DFT results

RPBE-D3//r2SCAN+rVV10 gives acetic acid adsorbed on fluorinated bixbyite Y2O3(111), with 9.3 F per nm² (coverage 0.52 per nm², reacted: split into C2H3O2 (on Y) and H (on O), 1 O-H bond opened) (remark: not checked against measurements; one of several forms of this termination; other products may be lower) a reactive adsorption energy relative to the gas-phase molecule (negative = exothermic) of -1.05 eV. rev-vdW-DF2 on r2SCAN+rVV10 geometries predicts that the reaction Si-O + CH3OH → Si-OCH3 + H-O of one molecule with one Si-O bond in amorphous SiOCN with 11% H (modelled as Si40O40N18C10H14) (at one 1.64 Å bond picked as typical, with the attacked Si bonded to 2 O and 2 C, and the leaving O to 2 Si at an angle of 120° to the bond) (remark: not checked against measurements; the glass is a bond-switching model) has an energy of the pre-reaction complex relative to the gas-phase molecule and the bare glass of -0.71 eV. r2SCAN-D4/SMD//B3LYP-D4 gives the aqueous cleavage of the Si-O bond of Si(GeH3)3-OH (a cluster model of SiGe) by F⁻ (3 further explicit waters, etchant at 1 mol/L, associative path) (remark: this method missed its lab check) an activation free energy at 25 °C (largest rise from the reactants or any earlier minimum) of 78.5 kJ mol⁻¹ and a base-10 logarithm of the per-bond Eyring rate in s⁻¹ at 25 °C and an etchant concentration of 1 mol L⁻¹ of -1.0. r2SCAN+rVV10//rev-vdW-DF2 gives the reaction Pt(CH3)3(Cp)* + O* → Pt(CH3)3* + cyclo[CH(O)CHCHCHCH]* on Pt(111) (remark: the same calculation in rev-vdW-DF2 missed its lab check; only an estimate, as no saddle converged) an E_act vs. separately adsorbed reactants of 0.65 eV. RPBE on r2SCAN geometries gives osmium diffusion by exchange with a vacancy in TiSi2 (titanium disilicide) (Cmcm, No. 63) (replacing titanium, paired with a titanium vacancy, with a < c < b) (remark: not checked against measurements) an E_b(solute–vacancy), with E_b > 0 for attraction of 0.16 eV. r2SCAN+rVV10 gives a single Co adatom on the Mo_0.75Sb_0.25 top layer of Mo(110) (remark: not checked against measurements; the adatom is metastable, as it's lower once it enters or rearranges the surface; functionals disagree on its spin; the added element's arrangement is assumed) a lowest hopping diffusion barrier of 0.825 eV. r2SCAN ΔSCF on r2SCAN+rVV10 geometries gives an N atom (bonded to 2 C and Hf; one of 3 alike) of intact adsorbed Hf(NMe2)4 on aminated monoclinic HfO2(001), with 3.8 bridging NH2 and 3.8 bridging OH per nm² (coverage 0.95 per nm²) (remark: not checked against measurements; the surface is metastable, as it has a lower form; at best metastable, as a reacted form is lower) a N 1s BE shift from N attached to 2 C and one Hf in TDMAHf vapor of -1.06 eV, a nitrogen 1s chemical shift (initial-state part, relative to nitrogen bonded to 2 C and Hf in TDMAH vapour) of -0.13 eV and a N 1s BE shift, final-state part (ref. N bonded to 2 C and Hf in TDMAH gas) of -0.93 eV. PBEsol on HSE06 geometries gives vanadium replacing hafnium in HfSiO4 (hafnium orthosilicate) (I41/amd, No. 141) (charge -2, spin 3/2, about C2v symmetry, nucleus: V with 6 O at 2.12 to 2.22 Å, part of the defect and with the most spin) (remark: transition-metal guests' couplings missed their lab check; the orbital term is left out, and may be large) an A_iso(⁵¹V) of -132 MHz and a vanadium-51 axial hyperfine parameter b (with A∥ = a + 2b) of -4.94 MHz. DFT-PBEsol gives the band of the umbrella of CH3 bonded to N (mixed with the antisymmetric deformation of CH3 bonded to Si; 2 modes per cell) at the reacting site after the step SiMe3(NMe2) → SiMe3* + NMe2* on Cu(111) with no preadsorbed species (cell area 0.9 nm²) (remark: not checked against measurements; the product may have lower forms) an IR intensity per cell from the dynamic dipole normal to the surface of 0.2 km/mol. DFT-r2SCAN gives the 12 O atoms (those within 4 Å of the defect) at interstitial H (charge -1; as H on metal; nearest metals Ga at 1.6 Å, Ga at 1.8 Å, Ga at 2.8 Å, Ga at 2.9 Å and Ga at 3.0 Å) in non-crystalline Ga2O3 (remark: not checked against measurements; a learned potential made the glass; usually not the lowest form at this charge; without the cell's charged background, about 0.2 eV higher per unit of positive charge) an average initial-state O 1s core-level binding energy shift relative to the same atoms in the defect-free structure of -0.20 eV. PBEsol + Landauer transport gives Al at the Σ3 [1-10] symmetric tilt grain boundary with (111) boundary plane in bcc W (occupying W lattice sites, 1.44 solutes per nm²) (remark: the same calculation in r2SCAN missed its lab check on pure metals' clean boundaries; the functionals differ widely on the added resistance; may not be converged) a segregation-induced change in GB specific resistance of 0.1 fΩ m², a specific resistance of 1.51 fΩ m², a mean probability of electron backscattering at the interface of 58.4 % and a specific Landauer conductance (per unit area) of 0.3869 ×10¹⁵ S/m². r2SCAN+rVV10 gives β-Si3N4(0001) with 6.0 Si-H and 6.0 NH per nm² and adsorbed CH4 (0.67 intact molecules per nm²) a q_ads (Bader, net) of 0.00 e and an adsorption-induced vacuum level shift of -0.07 eV.